perovskite-type Rh3LuB by r²SCAN+rVV10 (remark: the magnetic order is undecided) -> total magnetic moment per atom 0.08 μ_B/atom